Computed values

CaRh2Ge [P6_3/mmc] | r²SCAN | absorption of a small sphere in water (400 to 700 nm): 22 μm²/μm³ | absorption of a small sphere in water (700 to 1350 nm): 4.2 μm²/μm³
VCrCoGa [F-43m] | r²SCAN | absorption of a small sphere in water (400 to 700 nm): 7.7 μm²/μm³ | absorption of a small sphere in water (700 to 1350 nm): 3.2 μm²/μm³
Sr6Au5P [Immm] | r²SCAN | absorption of a small sphere in water (400 to 700 nm): 29 μm²/μm³ | absorption of a small sphere in water (700 to 1350 nm): 11 μm²/μm³
Zr8C3Sb2N3 [P-3m1] | r²SCAN | absorption of a small sphere in water (400 to 700 nm): 21 μm²/μm³ | absorption of a small sphere in water (700 to 1350 nm): 4.5 μm²/μm³
Mg2Ni2H5 [P4/mmm] | r²SCAN | absorption of a small sphere in water (400 to 700 nm): 27 μm²/μm³ | absorption of a small sphere in water (700 to 1350 nm): 11 μm²/μm³
RuIrCuSi [F-43m] | r²SCAN | absorption of a small sphere in water (400 to 700 nm): 17 μm²/μm³ | absorption of a small sphere in water (700 to 1350 nm): 6.2 μm²/μm³
YAu4Zn3 [R-3m] | r²SCAN | absorption of a small sphere in water (400 to 700 nm): 19 μm²/μm³ | absorption of a small sphere in water (700 to 1350 nm): 2.8 μm²/μm³
CaPtAl5 [P4/mmm] | r²SCAN | absorption of a small sphere in water (400 to 700 nm): 16 μm²/μm³ | absorption of a small sphere in water (700 to 1350 nm): 5.1 μm²/μm³
Sr2ZnIn [P4/mmm] | r²SCAN | absorption of a small sphere in water (400 to 700 nm): 33 μm²/μm³ | absorption of a small sphere in water (700 to 1350 nm): 6.6 μm²/μm³
VMn5Al4 [P4/mmm] | r²SCAN | absorption of a small sphere in water (400 to 700 nm): 14 μm²/μm³ | absorption of a small sphere in water (700 to 1350 nm): 6.8 μm²/μm³
Ba3LaB24 [P4/mmm] | r²SCAN | absorption of a small sphere in water (400 to 700 nm): 5.9 μm²/μm³ | absorption of a small sphere in water (700 to 1350 nm): 8.0 μm²/μm³
LaAu4Al4 [P4_2/nmc] | r²SCAN | absorption of a small sphere in water (400 to 700 nm): 16 μm²/μm³ | absorption of a small sphere in water (700 to 1350 nm): 4.4 μm²/μm³